Relaxed structures from a DFT study of a Si dangling bond (backed by two Si and one O) near the interface of SiO2 on Si(001) (model 3)

They can include metastable forms and reference structures, such as a clean host or a free molecule. Learned potentials proposed many of the starting structures, and made any amorphous part.

A reaction's end (H6O69Si133, charge -1, net moment 1 μB), relaxed in r2SCAN:
208
Lattice="10.8886 0 0 0 10.8886 0 0.5359 0.1607 30.0152" pbc="T T T"
Si 1.195 1.637 0.183
O 2.841 8.181 0.168
O 8.352 2.696 0.28
Si 1.678 7.096 0.628
Si 4.388 4.111 0.651
Si 3.983 9.268 0.672
H 2.536 0.935 0.83
Si 7.275 1.557 0.8
Si 7.48 7.349 0.808
Si 9.142 9.083 0.768
Si 9.466 3.759 0.896
Si 2.83 5.412 1.878
Si 8.346 5.5 2.014
Si 0.097 8.199 1.976
Si 5.614 8.179 1.986
Si 0.137 2.562 2.138
Si 5.686 2.769 2.057
Si 2.937 10.845 2.08
Si 8.318 10.834 2.118
Si 1.496 4.071 3.326
Si 4.228 6.761 3.295
Si 4.275 1.395 3.38
Si 6.982 4.161 3.424
Si 9.732 6.79 3.409
Si 1.427 9.572 3.367
Si 6.861 9.563 3.439
Si 9.667 1.276 3.505
Si 2.863 8.17 4.641
Si 2.868 2.744 4.705
Si 0.185 5.423 4.746
Si 5.562 5.467 4.747
Si 8.297 8.165 4.708
Si 5.564 0.038 4.802
Si 8.315 2.734 4.75
Si 0.139 10.858 4.838
Si 1.517 1.377 6.104
Si 6.949 1.398 6.129
Si 4.218 4.091 6.097
Si 9.693 4.071 6.104
Si 1.536 6.817 6.073
Si 6.944 6.823 6.098
Si 4.185 9.519 6.08
Si 9.639 9.493 6.131
Si 8.312 5.436 7.429
Si 0.142 8.141 7.438
Si 5.567 8.185 7.442
Si 2.849 10.883 7.447
Si 0.148 2.715 7.466
Si 5.578 2.747 7.459
Si 2.874 5.458 7.453
Si 8.303 10.897 7.465
Si 4.21 1.374 8.786
Si 9.665 1.361 8.838
Si 1.513 4.082 8.809
Si 6.955 4.094 8.815
Si 4.229 6.821 8.829
Si 9.676 6.782 8.796
Si 1.48 9.521 8.803
Si 6.917 9.55 8.814
Si 8.294 8.15 10.11
Si 2.878 2.727 10.161
Si 8.297 2.731 10.187
Si 11.031 5.421 10.152
Si 5.604 5.453 10.169
Si 2.846 8.185 10.169
Si 5.549 10.931 10.152
Si 11.024 10.873 10.175
Si 1.523 1.354 11.512
Si 6.881 1.398 11.542
Si 4.251 4.086 11.529
Si 9.681 4.087 11.542
Si 1.506 6.77 11.511
Si 6.969 6.815 11.527
Si 9.626 9.492 11.486
Si 4.191 9.589 11.518
Si 11.062 2.706 12.85
Si 10.96 8.085 12.816
Si 5.582 8.222 12.802
Si 8.218 10.84 12.796
Si 2.913 5.447 12.878
Si 8.325 5.452 12.909
Si 2.853 10.924 12.939
Si 5.565 2.773 12.975
Si 9.6 1.31 14.058
Si 1.428 9.434 14.115
Si 1.568 4.053 14.216
Si 4.281 6.892 14.193
Si 6.887 9.525 14.245
Si 6.971 4.158 14.333
Si 9.665 6.791 14.32
Si 4.202 1.412 14.372
Si 10.881 10.746 15.372
Si 8.378 2.672 15.519
Si 2.81 8.172 15.506
Si 11.105 5.389 15.577
Si 5.764 5.757 15.639
Si 8.262 8.192 15.631
Si 3.047 2.974 15.748
Si 5.582 10.903 15.666
O 1.064 0.873 16.095
Si 10.109 3.647 16.768
Si 7.266 1.15 16.917
Si 4.216 4.632 16.855
Si 1.788 6.561 16.881
Si 3.999 9.628 16.874
Si 9.4 9.756 16.894
Si 0.819 2.007 17.224
O 2.336 2.603 17.243
Si 6.911 7.128 17.245
O 3.014 5.611 17.425
O 8.347 10.907 17.436
H 3.096 10.554 17.614
O 5.01 4.009 18.138
H 9.713 4.024 18.139
O 6.749 1.992 18.224
O 1.068 7.202 18.2
O 9.988 8.997 18.232
Si 5.374 8.531 18.365
O 11.191 1.218 18.545
Si 6.307 3.405 18.875
O 7.554 4.452 18.905
Si 10.612 7.676 18.946
O 9.55 6.439 18.962
Si 7.972 6.022 19.126
O 5.984 9.815 19.224
O 4.771 7.514 19.524
Si 10.903 1.233 20.127
O 5.84 3.13 20.384
O 11.037 8.119 20.446
O 9.313 1.173 20.492
O 4.651 0.795 20.724
O 0.65 2.597 20.686
O 7.699 6.305 20.724
Si 5.636 10.405 20.696
O 0.682 10.77 20.743
O 3.243 2.962 20.995
Si 4.553 7.675 21.125
Si 4.705 2.34 21.213
O 1.581 4.963 21.396
Si 10.917 9.43 21.385
O 7.017 10.892 21.355
O 3.028 7.264 21.471
O 4.894 9.214 21.521
Si 8.576 0.244 21.611
Si 1.773 3.343 21.563
O 9.333 9.701 21.629
O 5.51 6.709 21.991
Si 6.996 6.109 22.177
Si 2.32 6.076 22.308
O 6.938 4.555 22.651
O 5.187 2.501 22.754
O 0.763 9.17 22.792
O 8.722 0.951 23.048
O 1.529 2.827 23.072
O 3.465 5.258 23.111
O 1.325 6.695 23.413
O 7.724 6.948 23.361
Si 6.164 3.482 23.601
H 1.945 3.271 23.819
Si 0.659 8.061 23.959
O 10.018 7.744 24.285
O 7.178 2.548 24.441
Si 8.073 1.201 24.498
O 5.282 4.314 24.675
Si 3.887 5.118 24.656
Si 8.578 7.206 24.714
O 7.181 10.792 24.935
O 2.675 4.252 25.306
O 4.052 6.569 25.333
O 1.381 8.603 25.279
O 9.313 1.455 25.499
O 8.72 5.802 25.526
O 7.939 8.352 25.675
O 5.427 8.824 25.748
Si 6.875 9.549 25.943
H 2.832 10.581 25.892
O 0.752 2.674 26.186
Si 4.54 7.645 26.445
Si 2.14 9.416 26.454
Si 10.141 2.224 26.647
Si 2.03 3.563 26.626
O 9.349 3.602 26.998
Si 8.983 5.187 27.006
O 3.239 8.374 27.079
O 3.171 2.618 27.255
O 5.341 4.127 27.441
O 6.927 10.174 27.442
O 5.401 6.812 27.545
O 1.644 4.75 27.638
O 1.067 9.927 27.552
O 10.218 6.023 27.673
O 10.297 1.141 27.845
O 5.373 1.431 27.794
O 7.625 5.38 27.853
Si 4.572 2.815 28.03
Si 6.04 5.433 28.126
Si 6.168 0.219 28.533
Si 0.588 5.527 28.585
Si 10.986 10.737 28.569
O 9.903 9.704 29.192
O 1.4 6.727 29.3
H 7.705 7.282 29.392
O 5.126 10.177 29.354
O 7.248 0.92 29.498
O 4.35 3.143 29.601
O 10.871 4.489 29.647
O 5.773 5.344 29.726
O 0.909 0.383 29.861

A reaction's end (H6O69Si133, charge -1, net moment 1 μB), relaxed in r2SCAN:
208
Lattice="10.8886 0 0 0 10.8886 0 0.5359 0.1607 30.0152" pbc="T T T"
O 2.814 8.191 0.156
O 8.322 2.702 0.253
Si 1.662 7.101 0.628
Si 3.934 9.311 0.646
Si 1.296 1.289 0.74
Si 4.406 4.107 0.656
Si 7.252 1.563 0.796
Si 7.46 7.38 0.795
Si 9.145 9.1 0.771
Si 9.435 3.77 0.853
Si 2.823 5.409 1.865
Si 2.836 0.031 1.988
Si 8.332 5.517 1.987
Si 0.095 8.207 1.989
Si 5.58 8.211 1.961
Si 5.682 2.772 2.077
Si 8.301 10.844 2.117
Si 0.044 2.612 2.194
Si 4.231 1.386 3.348
Si 1.492 4.082 3.338
Si 4.223 6.764 3.281
Si 6.989 4.167 3.421
Si 9.72 6.789 3.399
Si 1.46 9.567 3.367
Si 6.842 9.566 3.43
Si 9.629 1.265 3.542
Si 2.856 8.152 4.647
Si 2.859 2.738 4.704
Si 0.169 5.429 4.749
Si 5.56 5.472 4.736
Si 8.283 8.167 4.698
Si 5.534 0.042 4.779
Si 8.293 2.74 4.772
Si 0.147 10.845 4.83
Si 1.506 1.376 6.104
Si 6.918 1.395 6.124
Si 4.211 4.096 6.087
Si 9.684 4.073 6.112
Si 1.526 6.813 6.077
Si 6.935 6.827 6.095
Si 4.176 9.517 6.075
Si 9.631 9.492 6.123
Si 8.302 5.441 7.43
Si 0.132 8.142 7.437
Si 5.561 8.188 7.44
Si 2.841 10.883 7.443
Si 0.142 2.716 7.469
Si 5.563 2.75 7.458
Si 2.866 5.457 7.451
Si 8.288 10.898 7.453
Si 4.2 1.374 8.786
Si 9.652 1.36 8.831
Si 1.508 4.081 8.809
Si 6.947 4.095 8.812
Si 4.221 6.821 8.825
Si 9.669 6.784 8.797
Si 1.472 9.522 8.8
Si 6.912 9.551 8.812
Si 11.026 5.422 10.15
Si 8.289 8.153 10.109
Si 5.545 10.933 10.149
Si 2.872 2.726 10.162
Si 8.289 2.732 10.183
Si 5.597 5.455 10.166
Si 2.84 8.185 10.166
Si 11.015 10.873 10.169
Si 1.515 1.353 11.508
Si 6.876 1.4 11.54
Si 4.246 4.087 11.528
Si 9.676 4.086 11.539
Si 1.501 6.771 11.51
Si 6.963 6.816 11.525
Si 9.622 9.493 11.486
Si 4.186 9.59 11.514
Si 11.058 2.707 12.847
Si 10.958 8.087 12.815
Si 5.578 8.223 12.799
Si 8.214 10.842 12.794
Si 2.909 5.449 12.876
Si 8.322 5.453 12.906
Si 2.848 10.925 12.935
Si 5.561 2.775 12.974
Si 9.598 1.31 14.057
Si 1.427 9.435 14.115
Si 1.565 4.053 14.213
Si 4.279 6.893 14.191
Si 6.884 9.526 14.242
Si 6.969 4.159 14.332
Si 9.662 6.791 14.318
Si 4.198 1.412 14.37
Si 10.879 10.747 15.373
Si 8.377 2.673 15.517
Si 2.812 8.175 15.506
Si 11.103 5.39 15.574
Si 5.762 5.759 15.637
Si 8.259 8.194 15.629
Si 3.044 2.975 15.746
Si 5.58 10.905 15.664
O 1.061 0.872 16.101
Si 10.108 3.647 16.767
Si 7.265 1.152 16.914
Si 4.215 4.631 16.854
Si 1.789 6.562 16.875
Si 4 9.63 16.878
Si 9.398 9.757 16.893
Si 0.818 2.009 17.227
O 2.333 2.606 17.242
Si 6.908 7.131 17.244
O 3.012 5.611 17.422
O 8.345 10.908 17.435
H 3.095 10.558 17.614
O 5.008 4.01 18.14
H 9.709 4.024 18.137
O 6.748 1.995 18.221
O 1.071 7.207 18.192
O 9.986 8.998 18.232
Si 5.375 8.534 18.372
O 11.194 1.226 18.553
Si 6.305 3.405 18.875
O 7.55 4.454 18.91
O 9.555 6.436 18.949
Si 10.613 7.675 18.939
Si 7.976 6.024 19.119
O 5.99 9.811 19.24
O 4.766 7.515 19.527
Si 10.912 1.227 20.136
O 5.839 3.123 20.384
O 11.042 8.111 20.442
O 9.323 1.163 20.505
O 0.658 2.587 20.706
O 7.714 6.319 20.717
Si 5.651 10.392 20.717
O 0.693 10.76 20.742
O 4.667 0.783 20.755
O 3.252 2.945 21.024
Si 4.561 7.661 21.131
Si 4.72 2.333 21.23
O 1.589 4.95 21.42
Si 10.931 9.419 21.384
O 7.033 10.879 21.377
O 3.038 7.251 21.487
O 4.913 9.196 21.538
Si 8.593 0.233 21.627
Si 1.781 3.33 21.586
O 9.349 9.69 21.64
O 5.517 6.679 21.982
Si 7.013 6.104 22.168
Si 2.334 6.063 22.329
O 6.982 4.546 22.633
O 5.217 2.506 22.766
O 0.785 9.153 22.786
O 8.755 0.937 23.065
O 1.531 2.813 23.094
O 3.479 5.239 23.124
O 1.349 6.687 23.441
O 7.722 6.949 23.359
Si 6.208 3.486 23.598
H 1.977 3.232 23.837
Si 0.668 8.055 23.962
O 10.023 7.735 24.267
O 7.22 2.553 24.442
Si 8.099 1.195 24.512
O 5.341 4.341 24.667
Si 3.926 5.109 24.663
Si 8.583 7.205 24.707
O 7.188 10.795 24.935
O 2.749 4.205 25.326
O 4.06 6.564 25.336
O 1.364 8.613 25.29
O 9.328 1.428 25.535
O 8.725 5.803 25.523
O 7.95 8.354 25.669
O 5.436 8.825 25.743
Si 6.885 9.548 25.939
H 2.837 10.583 25.874
O 0.764 2.686 26.175
Si 4.545 7.65 26.441
Si 2.144 9.426 26.451
Si 2.042 3.562 26.634
Si 10.161 2.228 26.661
O 9.356 3.602 26.991
Si 8.976 5.183 27.002
O 3.242 8.381 27.068
O 3.131 2.609 27.345
O 5.302 4.142 27.429
O 6.938 10.173 27.439
O 5.403 6.822 27.546
O 1.64 4.777 27.608
O 1.09 9.953 27.56
O 5.383 1.433 27.748
O 10.196 6.021 27.692
O 7.609 5.36 27.838
O 10.355 1.183 27.888
Si 4.581 2.808 28.03
Si 6.027 5.434 28.12
Si 6.157 0.219 28.514
Si 0.581 5.522 28.578
Si 11.029 10.764 28.595
O 9.924 9.743 29.203
O 1.377 6.722 29.308
O 5.098 10.177 29.31
H 7.706 7.301 29.376
O 7.214 0.921 29.503
O 4.428 3.104 29.613
O 10.9 4.439 29.62
O 5.769 5.346 29.72
H 2.355 2.401 29.77
O 0.981 0.344 29.885

A reaction's end (H6O69Si133, charge -1, net moment 1 μB), relaxed in r2SCAN:
208
Lattice="10.8886 0 0 0 10.8886 0 0.5359 0.1607 30.0152" pbc="T T T"
Si 1.706 1.066 0.127
O 2.828 8.19 0.179
O 8.344 2.706 0.275
Si 1.665 7.11 0.638
Si 4.368 4.144 0.663
Si 3.941 9.305 0.709
Si 7.261 1.567 0.792
Si 7.441 7.372 0.805
Si 9.122 9.082 0.759
H 0.903 2.321 0.855
Si 9.425 3.805 0.868
Si 2.836 5.45 1.901
Si 2.79 0.017 2.004
Si 5.656 2.763 2.045
Si 8.311 5.524 2.004
Si 0.081 8.205 1.984
Si 5.592 8.207 1.995
Si 8.31 10.838 2.102
Si 0.072 2.715 2.221
Si 4.224 1.364 3.327
Si 4.245 6.77 3.319
Si 1.536 4.121 3.38
Si 6.979 4.141 3.406
Si 9.723 6.784 3.402
Si 1.461 9.538 3.377
Si 6.866 9.569 3.444
Si 9.7 1.233 3.486
Si 2.887 2.727 4.709
Si 8.343 2.727 4.722
Si 5.578 5.454 4.749
Si 2.864 8.147 4.668
Si 8.298 8.165 4.709
Si 5.544 0.047 4.775
Si 0.176 5.441 4.77
Si 0.17 10.827 4.837
Si 1.521 1.372 6.104
Si 6.954 1.392 6.099
Si 4.227 4.085 6.099
Si 9.693 4.066 6.106
Si 1.54 6.813 6.101
Si 6.948 6.82 6.1
Si 4.189 9.521 6.079
Si 9.642 9.491 6.131
Si 8.316 5.434 7.432
Si 0.146 8.146 7.449
Si 5.57 8.184 7.441
Si 2.856 10.883 7.449
Si 0.151 2.711 7.467
Si 5.595 2.744 7.45
Si 2.879 5.445 7.462
Si 8.299 10.894 7.454
Si 4.224 1.371 8.783
Si 9.663 1.356 8.833
Si 1.518 4.071 8.814
Si 6.962 4.091 8.817
Si 4.233 6.817 8.83
Si 9.682 6.778 8.799
Si 1.488 9.524 8.809
Si 6.923 9.546 8.813
Si 8.299 8.148 10.11
Si 2.89 2.719 10.162
Si 8.303 2.728 10.188
Si 11.038 5.416 10.153
Si 5.609 5.451 10.17
Si 2.852 8.181 10.171
Si 5.556 10.927 10.152
Si 11.027 10.872 10.175
Si 1.529 1.35 11.512
Si 6.885 1.396 11.542
Si 4.256 4.084 11.531
Si 9.687 4.083 11.543
Si 1.512 6.766 11.513
Si 6.973 6.812 11.528
Si 9.632 9.489 11.487
Si 4.197 9.586 11.519
Si 10.967 8.083 12.816
Si 5.587 8.219 12.803
Si 8.222 10.837 12.796
Si 11.07 2.705 12.851
Si 2.919 5.445 12.881
Si 8.331 5.449 12.91
Si 2.858 10.92 12.94
Si 5.568 2.77 12.976
Si 9.605 1.308 14.056
Si 1.436 9.429 14.117
Si 1.574 4.051 14.22
Si 4.287 6.89 14.196
Si 6.892 9.522 14.245
Si 6.975 4.156 14.334
Si 9.671 6.79 14.319
Si 4.205 1.41 14.374
Si 10.886 10.744 15.369
Si 8.383 2.671 15.517
Si 2.818 8.171 15.513
Si 11.11 5.39 15.578
Si 5.768 5.754 15.643
Si 8.267 8.19 15.63
Si 5.588 10.901 15.666
Si 3.05 2.97 15.755
O 1.068 0.874 16.09
Si 10.112 3.648 16.767
Si 7.271 1.15 16.915
Si 4.22 4.628 16.861
Si 1.794 6.559 16.885
Si 4.011 9.626 16.88
Si 9.405 9.756 16.891
Si 0.817 2.004 17.221
O 2.334 2.599 17.249
Si 6.918 7.127 17.247
O 3.017 5.608 17.43
O 8.351 10.906 17.434
H 3.108 10.553 17.62
O 5.015 4.008 18.146
H 9.716 4.023 18.138
O 6.755 1.993 18.222
O 1.072 7.2 18.203
O 9.991 8.994 18.228
Si 5.39 8.534 18.372
O 11.171 1.207 18.532
Si 6.315 3.404 18.877
O 7.561 4.452 18.905
Si 10.614 7.675 18.944
O 9.553 6.438 18.966
Si 7.975 6.021 19.133
O 6.006 9.816 19.232
O 4.79 7.518 19.533
Si 10.905 1.238 20.119
O 5.856 3.126 20.389
O 11.036 8.124 20.444
O 9.321 1.195 20.513
O 0.671 2.604 20.647
O 4.658 0.794 20.719
O 7.703 6.3 20.732
Si 5.652 10.411 20.701
O 0.683 10.776 20.737
O 3.259 2.962 20.991
Si 4.568 7.683 21.133
Si 4.718 2.338 21.212
O 1.606 4.971 21.346
Si 10.914 9.438 21.378
O 7.024 10.917 21.366
Si 1.784 3.353 21.534
O 3.037 7.283 21.471
O 4.916 9.22 21.53
Si 8.584 0.261 21.627
O 9.332 9.713 21.624
O 5.518 6.713 22.004
Si 7.003 6.109 22.187
Si 2.319 6.082 22.281
O 6.939 4.556 22.665
O 5.196 2.495 22.755
O 0.753 9.174 22.787
O 1.511 2.853 23.042
O 8.735 0.951 23.074
O 3.458 5.271 23.099
O 1.284 6.68 23.36
O 7.737 6.946 23.371
Si 6.163 3.48 23.609
H 1.925 3.293 23.794
Si 0.656 8.049 23.938
O 10.02 7.759 24.314
Si 8.067 1.198 24.518
O 7.178 2.55 24.454
Si 3.875 5.121 24.643
O 5.266 4.31 24.673
Si 8.578 7.211 24.731
O 7.163 10.789 24.93
O 1.436 8.561 25.235
O 2.651 4.257 25.278
O 4.038 6.564 25.336
O 8.723 5.808 25.544
O 9.286 1.432 25.553
O 7.925 8.356 25.686
O 5.412 8.819 25.743
Si 6.855 9.551 25.944
H 2.813 10.578 25.902
O 0.732 2.679 26.171
Si 4.529 7.641 26.446
Si 2.13 9.394 26.433
Si 2.008 3.574 26.599
Si 10.138 2.218 26.675
O 9.348 3.6 27.022
Si 8.975 5.185 27.024
O 3.23 8.372 27.087
O 3.147 2.639 27.24
O 6.888 10.194 27.435
O 5.327 4.127 27.458
O 5.395 6.812 27.543
O 0.995 9.874 27.482
O 1.625 4.764 27.611
O 10.197 6.026 27.708
O 10.345 1.153 27.887
O 5.33 1.448 27.853
O 7.612 5.373 27.862
Si 4.525 2.834 28.054
Si 6.027 5.434 28.134
Si 6.145 0.225 28.55
Si 0.587 5.526 28.587
Si 10.979 10.688 28.552
O 9.857 9.699 29.177
O 1.402 6.717 29.31
H 7.678 7.292 29.389
O 5.131 10.169 29.383
O 7.254 0.921 29.489
O 4.256 3.227 29.607
O 10.904 4.457 29.642
O 5.768 5.362 29.737
O 0.978 0.185 29.851
